LAK on r2SCAN geometries gives a Zn atom (bonded to 5 O; 2.29 Å from the defect) at interstitial H (charge -1; as a hydroxyl; nearest metals Zn at 2.3 Å, Zn at 2.3 Å, Zn at 2.5 Å, In at 2.6 Å and Ga at 2.7 Å) in non-crystalline In–Ga–Zn oxide with [In]:[Ga]:[Zn] = 5:1:6 (remark: such values missed their lab check; a learned potential made the glass; it may ionize in a larger cell; metals trap two of the electrons, and in HSE06 such forms are almost never as stable as charge +1; includes a lasting rearrangement of the glass) a ⁶⁷Zn C_Q of -11.2 MHz. DD-PBE0 on HSE06 geometries predicts that the H_{i}-H_{i} associate in m-zirconium oxide (charge -1, spin 1/2, about C1 symmetry, nucleus: H with 1 O at 0.98 Å and 1 Zr at 2.40 Å, part of the defect, 2.4 Å from the atom with the most spin) (remark: this charge is never the stable one) has a ¹H Fermi contact coupling of 12.3 MHz, a ¹H dipolar hyperfine coupling T (A∥ = a_iso + 2T) of 2.42 MHz and a net spin within the atom's Voronoi cell of 0.015 electrons. GGA-PBEsol gives a 4-atom Rh cluster on TiN(111), with a full layer of O in the places of the next N, and H on one O in three (lowest form found, unreacted with the surface) (remark: the same calculation in r2SCAN+rVV10 missed its lab check; rests on an intact structure that is metastable against reacting with the surface; an idealized termination) a binding energy per atom relative to isolated adatoms (positive = bound) of 1.22 eV, an E_detach (one atom to an isolated adatom) of 2.41 eV, an energy per atom relative to the bulk metal of 2.95 eV, a mean adsorption energy per atom relative to free atoms (positive = exothermic) of 3.72 eV and a fragmentation energy, N → 2 + 2 atoms, both fragments adsorbed of 3.31 eV. ωB97M-V/C-PCM//B3LYP-D4 gives aqueous-phase scission of the silicon–nitrogen bond in Si(OH)3-N(CH3)2 (a molecular model for SiCN) by H3PO4 (3 further explicit waters, etchant at 1 mol/L, associative path) (remark: this method missed its lab check; the change with temperature is unreliable; ωB97M-V's Si-N barriers are far below those from measured etch rates) a log10 of the Eyring rate constant per bond (s⁻¹) at 80 °C and 1 M etchant of 9.1 and a log10 of the Eyring rate constant per bond (s⁻¹) at 160 °C and 1 M etchant of 9.9. ωB97M-V//ωB97X-D3(BJ) predicts that the gas-phase dissociation TiH2F⁻ → TiHF⁻ + H (remark: not checked against measurements; a ground state's spin is unsure; spin-contaminated) has a 0 K dissociation energy of 3.17 eV. RPBE//rev-vdW-DF2 predicts that the reaction Ru(cymene)(chd)* + O* → Ru(cymene)* + cyclo[CH(O)CH2CH2CHCHCH]* on Ru(10-15) (chd: 1,3-cyclohexadiene, cymene: p-cymene) (remark: the barrier may be far too high, as the path may not begin at the reactant's lowest pose) has an E_a relative to separately adsorbed reactants of 2.93 eV. transition-state theory on optB88-vdW//r2SCAN+rVV10 gives imidazole adsorbed on clean Cu(111) surface (0.88 nm² cell) (remark: not checked against measurements) an Arrhenius desorption activation energy of the intact molecule at 250 °C of 0.76 eV, a log10 of the first-order rate constant for molecular desorption in s⁻¹ at 150 °C of 7.4, a log10 of the first-order rate constant for molecular desorption in s⁻¹ at 250 °C of 9.2, a log10 of the first-order rate constant for molecular desorption in s⁻¹ at 350 °C of 10.4 and a log10 of the first-order rate constant for molecular desorption in s⁻¹ at 450 °C of 11.2. HSE predicts that wurtzite-type GaN with magnesium substituted on 25% and silicon on 25% of the cation sites (stress-free, one quasi-random Ga24Mg12Si12N48 cell, single domain) (remark: not checked against measurements) has a piezoelectric constant e33 of 1.07 C/m², a piezoelectric constant e31 of -0.43 C/m², a piezoelectric constant e15 of -0.27 C/m² and a substrate-clamped piezoelectric coefficient (e31,f) of -0.73 C/m².